Calculated properties

When YbCu2 [Imma, #74] is calculated with r2SCAN meta-GGA, the Yb 5d contribution to N(EF) in states per eV per Yb atom is 0.46, the Yb 4f contribution to N(EF) in states per eV per Yb atom is 0.74 and the Cu 3d contribution to N(EF) in states per eV per Cu atom is 0.058.

When NiBO3 [R-3c, #167] is calculated with r2SCAN+U, the Ni 3d contribution to N(EF) in states per eV per Ni atom is 0.28, the B 2p contribution to N(EF) in states per eV per B atom is 0.005 and the O 2p contribution to N(EF) in states per eV per O atom is 0.23.

We ran r2SCAN meta-GGA on NiPdSe2 [P-1, #2] and found that its Ni 3d contribution to N(EF) in states per eV per Ni atom is 0.091, its Pd 4d contribution to N(EF) in states per eV per Pd atom is 0.032 and its Se 4p contribution to N(EF) in states per eV per Se atom is 0.072.

We ran r2SCAN meta-GGA on CmZnAl3 [I4mm] and found that its Fermi-level density of states projected onto Cm 6d orbitals (eV⁻¹ per Cm atom) is 0.56, its Fermi-level density of states projected onto Cm 5f orbitals (eV⁻¹ per Cm atom) is 0.22, its Zn 3d contribution to N(EF) in states per eV per Zn atom is 0.012 and its Al 3p contribution to N(EF) in states per eV per Al atom is 0.16.

When Ti5MoPt2 [I4/mmm] is calculated with r2SCAN meta-GGA, the Ti 3d contribution to N(EF) in states per eV per Ti atom is 0.64, the Mo 4d contribution to N(EF) in states per eV per Mo atom is 0.32 and the Pt 5d contribution to N(EF) in states per eV per Pt atom is 0.20.

We ran r2SCAN meta-GGA on Hf4ZnGe [P4/mcc, #124] and found that its Hf 5d contribution to N(EF) in states per eV per Hf atom is 1.04, its Zn 3d contribution to N(EF) in states per eV per Zn atom is 0.026, its Ge 4s contribution to N(EF) in states per eV per Ge atom is 0.027 and its Ge 4p contribution to N(EF) in states per eV per Ge atom is 0.19.

When HfRhAl [Pnma, #62] is calculated with r2SCAN meta-GGA, the Hf 5d contribution to N(EF) in states per eV per Hf atom is 0.67, the Rh 4d contribution to N(EF) in states per eV per Rh atom is 0.27 and the Al 3p contribution to N(EF) in states per eV per Al atom is 0.30.

When ScZr2In [I4/mmm, #139] is calculated with r2SCAN meta-GGA, the Sc 3d contribution to N(EF) in states per eV per Sc atom is 0.47, the Zr 4d contribution to N(EF) in states per eV per Zr atom is 0.92, the In 5s contribution to N(EF) in states per eV per In atom is 0.020 and the In 5p contribution to N(EF) in states per eV per In atom is 0.35.